Crystal & Space group & Case & Theory & Remark & Result \\
\hline
NiRuCoSi$_6$ & P3m1 & - & PBEsol & - & mean density of states in a window of roughly ±0.2 eV centred on E$_F$ 0.347 states/eV per atom \\
MoSeTe & P$\bar{6}$m2 & - & optB88-vdW & - & ΔH$_f$ -0.4 eV atom⁻¹ \\
GeIn$_2$Te$_4$ & - & two-dimensional crystal & r²SCAN & doubtful & mean density of states in a window of roughly ±0.2 eV centred on E$_F$ 0.152 states/eV per atom \\
LuCN & C2/m & - & HSEsol & - & computed E$_g$ (direct) 2.394 eV \\